Simulation summary

With r2SCAN+rVV10, we obtain for one Au atom on free-standing pristine monolayer 1T-ZrS2 (at its deepest site) (remark: the spin state depends on the k-mesh) a Hirshfeld magnetic moment of Au of 0.02 μB and a net spin moment of 1 μB.